Relaxed structures from a DFT study of rock-salt MgO with 1 Ti for Mg and 2 Li for Mg in 16 formula units; lowest arrangement found, stress-free

They can include metastable forms, forms that only their symmetry keeps from distorting, and reference structures, such as a clean host or a free molecule. Many lattices were held, and may come from another functional. Learned potentials proposed many of the starting structures, and made any amorphous part.

A crystal, started in the rock salt structure (Li2Mg13TiO16), loosely relaxed in PBEsol with the lattice free:
{"group": "Cm", "cell": {"a": 11.87, "b": 8.401, "c": 8.386, "beta": 134.81}, "sites": [["Li", "2a", 0.2625, 0.5, 0.0113], ["Li", "2a", 0.4998, 0.5, 0.0006], ["Mg", "2a", 0.0056, 0.5, 0.9988], ["Mg", "2a", 0.2469, 0, 0.4926], ["Mg", "2a", 0.2483, 0, 0.9933], ["Mg", "2a", 0.2568, 0.5, 0.5005], ["Mg", "2a", 0.4999, 0.5, 0.4927], ["Mg", "4b", 0.005, 0.2448, 0.7558], ["Mg", "4b", 0.2476, 0.2532, 0.2402], ["Mg", "4b", 0.2582, 0.2503, 0.7562], ["Mg", "4b", 0.4994, 0.2581, 0.2394], ["O", "2a", 0.002, 0, 0.7403], ["O", "2a", 0.0025, 0.5, 0.2599], ["O", "2a", 0.007, 0, 0.258], ["O", "2a", 0.2335, 0.5, 0.7241], ["O", "2a", 0.2525, 0.5, 0.2524], ["O", "2a", 0.2534, 0, 0.748], ["O", "2a", 0.2706, 0, 0.2658], ["O", "2a", 0.4971, 0, 0.7288], ["O", "4b", 0.0025, 0.2561, 0.9975], ["O", "4b", 0.003, 0.2616, 0.4988], ["O", "4b", 0.2524, 0.2443, 0.9977], ["O", "4b", 0.2529, 0.2501, 0.4985], ["Ti", "2a", 0.0064, 0.5, 0.5064]]}

A crystal, started in the rock salt structure (Li2Mg13TiO16), loosely relaxed in PBEsol with the lattice free:
{"group": "Fmm2", "cell": {"a": 8.436, "b": 11.847, "c": 11.873}, "sites": [["Li", "4a", 0, 0, 0.507], ["Li", "4a", 0, 0, 0.7409], ["Mg", "4a", 0, 0, 0.9925], ["Mg", "8c", 0, 0.245, 0.7462], ["Mg", "8c", 0, 0.2474, 0.4971], ["Mg", "16e", 0.2419, 0.1237, 0.62], ["Mg", "16e", 0.2448, 0.1244, 0.8735], ["O", "8b", 0.25, 0.25, 0.2471], ["O", "8b", 0.25, 0.25, 0.4966], ["O", "8c", 0, 0.1188, 0.1281], ["O", "8c", 0, 0.1206, 0.3625], ["O", "8c", 0, 0.1294, 0.8754], ["O", "8c", 0, 0.1299, 0.621], ["O", "8d", 0.2332, 0, 0.2472], ["O", "8d", 0.2438, 0, 0.9965], ["Ti", "4a", 0, 0, 0.2513]]}

A crystal, started in the rock salt structure (Li2Mg13TiO16), relaxed in PBEsol with the lattice free:
{"group": "I4/mmm", "cell": {"a": 8.429, "c": 8.353}, "sites": [["Li", "4c", 0, 0.5, 0], ["Mg", "2b", 0, 0, 0.5], ["Mg", "8h", 0.2463, 0.2463, 0.5], ["Mg", "16n", 0, 0.2586, 0.2536], ["O", "4d", 0, 0.5, 0.25], ["O", "4e", 0, 0, 0.2383], ["O", "8f", 0.25, 0.25, 0.25], ["O", "8i", 0, 0.2328, 0], ["O", "8j", 0, 0.2438, 0.5], ["Ti", "2a", 0, 0, 0]]}

A crystal, started in the rock salt structure (Li2Mg13TiO16), relaxed in r2SCAN+rVV10 with the lattice free:
{"group": "I4/mmm", "cell": {"a": 8.387, "c": 8.314}, "sites": [["Li", "4c", 0, 0.5, 0], ["Mg", "2b", 0, 0, 0.5], ["Mg", "8h", 0.2461, 0.2461, 0.5], ["Mg", "16n", 0, 0.2588, 0.2538], ["O", "4d", 0, 0.5, 0.25], ["O", "4e", 0, 0, 0.2392], ["O", "8f", 0.25, 0.25, 0.25], ["O", "8i", 0, 0.2337, 0], ["O", "8j", 0, 0.2438, 0.5], ["Ti", "2a", 0, 0, 0]]}

A crystal, started in the rock salt structure (Li2Mg13TiO16), relaxed in LDA with the lattice free:
{"group": "I4/mmm", "cell": {"a": 8.33, "c": 8.258}, "sites": [["Li", "4c", 0, 0.5, 0], ["Mg", "2b", 0, 0, 0.5], ["Mg", "8h", 0.2463, 0.2463, 0.5], ["Mg", "16n", 0, 0.2587, 0.2537], ["O", "4d", 0, 0.5, 0.25], ["O", "4e", 0, 0, 0.2391], ["O", "8f", 0.25, 0.25, 0.25], ["O", "8i", 0, 0.2337, 0], ["O", "8j", 0, 0.2441, 0.5], ["Ti", "2a", 0, 0, 0]]}
